Simulation summary

[DFT-HSE06] Rh2NiIn3 (P-3m1), (10-10) surface, 7.8 Å film: theoretical band gap = 0.0 eV
[DFT-HSE06] TlAlPo2 (I4/mcm, tetragonal): theoretical band gap = 0.4 eV
[DFT-HSE06] Pd2PtGe2(010) slab (Cmc2_1, orthorhombic), 13.6 Å thick film: theoretical band gap = 0.0 eV
[DFT-HSE06] Ag7CuAu (Cm): theoretical band gap = 0.0 eV
[DFT-PBEsol] ScPd5Ag2(100) slab (I4/mmm, tetragonal), 4.0 Å thick film: theoretical band gap = 0.0 eV
[DFT-PBEsol] Sr2InSn(110) slab (Fm-3m, cubic), 11.3 Å thick film: theoretical band gap = 0.0 eV
[DD-r2SCANH] RbKBa4Bi2O10 (C2/m, monoclinic): theoretical band gap = 4.1 eV
[HSE12s] MgNiSn2(100) slab (Cmmm, orthorhombic), 11.5 Å thick film: theoretical band gap = 0.0 eV
[DFT-HSE06] Hf4C2AsSe (P-6m2): theoretical band gap = 0.0 eV
[vdW-DF-cx] MoRu (C2, monoclinic): theoretical band gap = 0.0 eV; vs experiment: Mo0.5Ru0.5 (alloy): band gap = 0 eV (a metal, no gap)
[DFT-HSE06] Cs2LiIrBr6(11-20) slab (P-3m1, trigonal), 7.4 Å thick film: theoretical band gap = 3.3 eV
[r2SCAN-L] Co6HfZrTiSi6 (Fmm2): theoretical band gap = 0.0 eV